compound	space group	case	theory	remark	result
orthorhombic LiCu2F5	Cmcm	-	PBEsol	-	longest distance from F to its first shell of neighbours 2.118 Å
orthorhombic germanium difluoride	Pnma	-	rev-vdW-DF2	-	longest distance from F to its first shell of neighbours 1.993 Å
monoclinic NaCoZr2F11	C2/m	+1% uniaxial strain along [010]	PBEsol	-	longest distance from F to its first shell of neighbours 2.506 Å; mean transverse strain -0.157 %
Co3ZnF8	P2/m	-1.5% uniaxial strain along [010]	PBE	-	longest distance from F to its first shell of neighbours 2.075 Å; mean transverse strain 0.620 %
Na2CuF4	P21/c	+1.5% biaxial strain in the (100) plane	PBEsol	-	longest distance from F to its first shell of neighbours 1.924 Å; strain normal to the (100) plane -1.229 %
orthorhombic bismuth trifluoride	Pnma	-4.5% biaxial strain in the (001) plane	PBE	-	longest distance from F to its first shell of neighbours 3.175 Å; strain normal to the (001) plane 8.311 %
orthorhombic MnNF	Pmn2_1	+1% uniaxial strain along [001]	PBEsol	-	longest distance from F to its first shell of neighbours 2.183 Å; mean transverse strain -0.195 %
orthorhombic HfF2I2	Cmmm	at 0.5 GPa	PBE+D3(BJ)	-	longest distance from F to its first shell of neighbours 2.065 Å; change in volume -2.208 %
orthorhombic MgPdF4	Cmmm	-	PBE	-	longest distance from F to its first shell of neighbours 2.183 Å
CuNiF4	Cmmm	-3% uniaxial strain along [100]	PBE	doubtful	longest distance from F to its first shell of neighbours 2.112 Å; mean transverse strain 0.743 %
Ga2HfZrP4F2	Imm2	at 4 GPa	PBEsol	-	longest distance from F to its first shell of neighbours 2.161 Å; change in volume -4.307 %
orthorhombic K2TeOF4	Cmcm	-	r2SCAN	-	longest distance from F to its first shell of neighbours 2.072 Å